Computed values

Cd5MgSTe5 (Pmm2) by M05 -> calculated bandgap energy 2.65 eV